Task: estimate the r2SCAN+rVV10 result for the etch step (*O)(*Si)(*SiH)SiH + HCl(g) → (*O)(*Si)SiHCl + *SiH2 (HCl breaking the Si-Si dimer bond; O inserted in one of its back bonds) on Si(100)-(2×1), with one H on each dimer atom (1.18 nm² cell) (remark: this method missed its lab check on barriers).
Answer: activation energy from the adsorbed state 1.51 eV, TS energy relative to separated reactants 1.21 eV and reverse reaction barrier 2.49 eV